Simulation summary

the Σ13 (320)[001] symmetric tilt grain boundary in rock-salt MgO was studied in r2SCAN, where its shortest Mg-Mg distance equals 2.75 Å, its minimum Mg-O distance equals 1.93 Å and its shortest O-O distance equals 2.77 Å.